Calculated properties

We ran RPBE on rescaled r2SCAN geometries on a freestanding 0.24-nm-thick (100)-oriented thin film of PtAl (P2_13) (2 atomic planes, top and bottom Al/Pt-terminated and truncated 0.92 Å above the next Al/Pt plane) and found that its Fermi-level DOS per atom is 0.463 states/(eV atom).

When a free-standing 1.09 nm thick (110) film of Ir (Fm-3m) (8 atomic layers, with 9.5 H atoms/nm² adsorbed in an ordered layer on the top face) is calculated with RPBE on rescaled r2SCAN geometries, the electronic density of states D(EF) per atom of the conducting material is 1.37 states/(eV atom).

When a freestanding 4.99-nm-thick (110)-oriented thin film of CoAl (Pm-3m) (thickness of 25 atomic planes) is calculated with r2SCAN on rescaled PBEsol geometries, the Fermi-level DOS per atom is 0.321 states/(eV atom).

When randomly distributed substitutional Cl on C sites in TaC (Fm-3m) (c = 5.8/100 per lattice site, or 12% relative to C sites only) is calculated with r2SCAN on PBEsol geometries, the Fermi-level DOS per atom is 0.32 states/(eV atom).

When randomly placed Zr atoms on Al sites in Al3Zr (Pm-3m) (5.8 per 100 lattice sites, or 8% of the Al sites) is calculated with GGA-PBEsol, the Fermi-level DOS per atom is 0.43 states/(eV atom).

When a freestanding 1.21-nm-thick (110)-oriented thin film of NiAl (Pm-3m) (6 layers of atoms, upper face decorated with ordered fluorine adatoms at an areal density of 8.6 nm⁻²) is calculated with PBEsol on rescaled r2SCAN geometries, the electronic density of states D(EF) per atom of the conducting material is 0.521 states/(eV atom).

When a freestanding 0.23-nm-thick (110)-oriented thin film of Ta (Im-3m) (number of atomic layers N = 1) is calculated with PBEsol + non-self-consistent spin-orbit coupling on rescaled r2SCAN geometries, the Fermi-level DOS per atom is 1.67 states/(eV atom).

When randomly placed Al atoms on Cu sites in Cu (Fm-3m) (5.8 per 100 lattice sites) is calculated with r2SCAN on PBEsol geometries, the Fermi-level DOS per atom is 0.27 states/(eV atom).